First-principles data

r2SCAN meta-GGA gives the (100) surface of FePdP (P4/nmm) (t_film = 10.8 Å) a mean distance to the nearest neighbour of 2.266 Å, a distance between the film's outermost nuclei of 9.897 Å and a shortest distance between two atoms of 2.228 Å.
EV93 predicts that Na8Cu5O10 (Cm) has a density of states within about 0.4 eV of the Fermi level of 0.215 states/eV per atom, a spin polarisation near the Fermi level of 59.26 % and a largest spin moment on one atom of 0.478 μB.
rVV10 gives a V(S)^0 center (site 3 of 3) in ZrSnS3Se (Cm) (36 atoms/cell) a density of states within about 0.4 eV of the Fermi level of 0.157 states/eV per atom.
rVV10 gives Re2SSe3 (P-1) a lowest optical phonon at the zone centre (negative if imaginary) of 113.0 cm⁻¹.
optB88-vdW predicts that Pd substituting for Ir in L12 TaIr3 (Pm-3m) (1 in 24) (remark: doubtful: it includes the strain energy of another functional's geometry) has a substitution energy of 0.59 eV.
r2SCAN meta-GGA gives SrY2Te4 (P2/m) a lattice constant a of 7.578 Å, a lattice constant b of 4.464 Å and a lattice constant c of 8.067 Å.
DFT (PBEsol) predicts that the (001) surface of Hf2Zr2Nb3N7 (C2/m) (14.0 Å film) has a density of states within about 0.2 eV of the Fermi level of 0.401 states/eV per atom.
PET-MAD-S 1.6 (machine-learned potential) gives a Hf(Zr) center in ZrPdNiSn (F-43m) (1 out of 8) a substitution energy of 0.13 eV.
DFT (PBEsol) gives a neutral Rh vacancy in Mg2Rh (I4/mmm) (27-atom cell, Mg-rich) a defect formation energy of 0.44 eV.
HSE12s gives the (001) surface of IrSiTe (P2_1/c) (t_film = 14.5 Å) a work function of 4.64 eV.
PET-OMat-S (machine-learned potential) gives MgZn3C4N8 (C2) an energy of formation of -0.27 eV per atom.
HSE06 hybrid DFT predicts that an Al(Ge) center (6-fold site) in EuCoGe3 (I4mm) (1 out of 15) has a density of states within about 0.4 eV of the Fermi level of 0.372 states/eV per atom, a spin polarisation near the Fermi level of 19.35 %, a net spin moment of the cell of 33.71 μB and a largest spin moment on one atom of 6.881 μB.
HSE06 hybrid DFT gives UAu2Al2 (Cmme) (remark: not the ground state) a density of states within about 0.2 eV of the Fermi level of 0.451 states/eV per atom, a spin polarisation near the Fermi level of 11.44 % and a largest spin moment on one atom of 2.741 μB.
r2SCAN meta-GGA predicts that Zr substituting for Sc (next to 10 Al and 3 Cu) in Sc2PdCuAl4 (Amm2) (1 in 8) has a density of states within about 0.4 eV of the Fermi level of 0.339 states/eV per atom.
DFT-LDA gives TiZn6 (R-3m) a density of states within about 0.2 eV of the Fermi level of 0.462 states/eV per atom.
HISS+SOC gives a (110)-oriented film of Cs2RbScF6 (thickness: approx. 13 Å, indexing: ordered cell, substitution: Cl for outermost F) an electron affinity of 2.02 eV.